Simulation summary

Crystal & Symmetry & Case & Functional & Remark & Result \\
\hline
Ca2Mg5Y & I4/mmm & (100) surface, 13.3 Å film & r2SCAN meta-GGA & - & work function Φ 3.33 eV \\
HfZrCoAs & - & slab cut parallel to the (100) plane, about 10 Å thick (on the ordered crystal's own axes), with P for the outermost As & HSE06 hybrid DFT & - & net magnetization 0.24 μB per atom \\
Hf4GaC2Se & P-6m2 & - & GAM & - & density of electronic states g(E) within roughly 0.4 eV on either side of the Fermi level 0.242 states/eV per atom \\
Hf3Zr3AuSb2 & P-62m & (10-10) surface, 6.7 Å film & r2SCAN+SOC & doubtful: it includes the strain energy of another functional's geometry & γ_surf 1.77 J/m² \\
Ca3Ni2Zn2Sb4 & P-3m1 & - & r2SCAN meta-GGA & - & density of electronic states g(E) within roughly 0.4 eV on either side of the Fermi level 0.525 states/eV per atom \\
orthorhombic perovskite CaCrO3 & - & - & GGA-PBEsol & not the ground state & mean atomic volume 10.3 Å³ per atom \\
Zr2S3 & C2/m & - & r2SCAN+D3(BJ)-ATM & - & density of electronic states g(E) within roughly 0.4 eV on either side of the Fermi level 0.408 states/eV per atom \\
BaCu4P2 & R-3m & (10-11) surface, 6.9 Å film & r2SCAN meta-GGA & doubtful: the cells may differ in a second way, such as a distortion that only some of them made, so their differences needn't come from the stated change & density of electronic states g(E) within roughly 0.2 eV on either side of the Fermi level 0.225 states/eV per atom \\